First-principles data

Os on Pd(111) in pseudomorphic registry, 1 monolayer
functional: r2SCAN+rVV10
remark: the program warned about an electronic state; the slab's magnetism may be an artefact
workfunction: 5.73 eV
minimum interatomic distance between the first monolayer and substrate Pd: 2.66 Å
average Bader charge of the first-layer atoms: 0.03 e
magnitude of the Hirshfeld spin population N↑ − N↓ per atom in the top layer: 0.03 Bohr magnetons
surface d-band center vs. E_F, top layer: -1.58 eV

reaction NiCp(NO)(g) + Si2H6(g) → NiSi2(s) + 2 C2H2(g) + CO(g) + 2 H2(g) + NH3(g)
functional: ωB97M-V with measured sublimation enthalpies and rev-vdW-DF2's formation energy of the solid
remark: this method missed its lab check
reaction enthalpy ΔH at T = 298 K: -1.20 eV